NiRuTaO$_6$ (Cmmm, orthorhombic)
functional: r²SCAN+U
incompressibility: 208 GPa

TaNbW$_2$S$_8$ (Pmm2, orthorhombic)
functional: r²SCAN+D4
incompressibility: 54 GPa

FePt$_2$ (I4/mmm, tetragonal)
functional: r2SCAN
incompressibility: 234 GPa

NaBaCd2GeBi (P21/m)
functional: r²SCAN+rVV10
incompressibility: 39 GPa

pyrochlore Y$_2$Nb$_2$O$_7$
functional: r2SCAN
incompressibility: 190 GPa

CrTa$_{19}$Nb$_4$S$_{16}$ (Pm, monoclinic)
functional: r²SCAN+rVV10
incompressibility: 131 GPa

RbPbCl3 (P63/mmc)
functional: r²SCAN+rVV10
incompressibility: 20 GPa

Ca$_2$(CN$_2$)Cl$_2$ (C2/m, monoclinic)
functional: r2SCAN
incompressibility: 54 GPa

NiAlO2(OH)2 (Pmc21)
functional: r²SCAN+U
incompressibility: 132 GPa

YNbO$_4$ (P2/c, monoclinic)
functional: r2SCAN
incompressibility: 162 GPa

Fe2Pd3CuAl6 (Immm)
functional: r2SCAN
incompressibility: 150 GPa

MnFeB2 (Amm2)
functional: r2SCAN
incompressibility: 240 GPa

Ca$_6$HgO$_8$ (Fm-3m, cubic)
functional: r2SCAN
incompressibility: 102 GPa

ordered Sn$_{0.75}$Ge$_{0.25}$S (R3, rhombohedral)
functional: r²SCAN+rVV10
incompressibility: 27 GPa

MnVBO$_4$ (Pnma, orthorhombic)
functional: r²SCAN+U
incompressibility: 165 GPa

CoCu (P-6m2, hexagonal)
functional: r2SCAN
incompressibility: 182 GPa

SrV$_4$N$_4$ (I4/m, tetragonal)
functional: r2SCAN
incompressibility: 211 GPa

ordered Cr$_2$Se$_{0.5}$S$_{2.5}$ (P1, triclinic)
functional: r²SCAN+rVV10
incompressibility: 75 GPa

Bi$_2$SnSe$_4$ (R-3m, rhombohedral)
functional: r²SCAN+rVV10
incompressibility: 37 GPa

Hf2Ni9Ge (P4/mmm)
functional: r2SCAN
incompressibility: 203 GPa

CrMn$_7$BeAl$_3$B$_8$ (Pmm2, orthorhombic)
functional: r2SCAN
incompressibility: 130 GPa

Ca2Mg3CdNiS7 (R3m)
functional: r2SCAN
incompressibility: 77 GPa

KCuS (P6$_3$/mmc, hexagonal)
functional: r²SCAN+rVV10
incompressibility: 50 GPa

CuSiO$_3$ (Pbcm, orthorhombic)
functional: r²SCAN+U
incompressibility: 50 GPa

Y$_6$Co$_3$Ni (Cm, monoclinic)
functional: r2SCAN
incompressibility: 55 GPa

Hf$_2$CdB$_3$ (P-3m1, trigonal)
functional: r2SCAN
incompressibility: 163 GPa

NaSrNb$_3$Te$_3$O$_{18}$ (P-3m1, trigonal)
functional: PBEsol
incompressibility: 97 GPa

CrTi$_2$N$_4$ (Fd-3m, cubic)
functional: r2SCAN
incompressibility: 246 GPa

eta-carbide Mo$_3$Mn$_3$C
functional: PBEsol
incompressibility: 311 GPa

Si$_2$B$_{11}$P (Cm, monoclinic)
functional: r2SCAN
incompressibility: 185 GPa

ScSbO4 (Cmmm)
functional: r2SCAN
incompressibility: 193 GPa

CoNi$_5$Al$_2$ (Amm2, orthorhombic)
functional: r2SCAN
incompressibility: 194 GPa